Task: estimate the DFT-PBEsol result for the band of the torsion of OH bonded to Si (one mode per cell) at the reacting site before the step O-HfCl3* + NH3 → O-HfCl2(NH2)* + HCl (earlier: HfCl4 binds at O-H and loses Cl as HCl) on α-cristobalite SiO2(101) with 4.9 single silanols per nm² (1.6 nm² cell) (remark: such values missed their lab check in r2SCAN+rVV10).
Answer: harm. freq. 529 cm-1

Q: What does r2SCAN+rVV10 give for a gain peak (mostly the scissor of NH2 bonded to Hf and Si) in the infrared difference spectrum (after less before, reacting groups only, field normal to the surface, 20 cm-1 line width) of the step N-H* + HfCl4 → N-HfCl3* + HCl on Si(100)-(2×1) surface made up of H–Si–Si–NH2 dimers with all NH2 groups on one side of the row (1.2 nm² surface cell) (remark: the product may have lower forms)?
A: The harm. freq. is 1537 cm-1.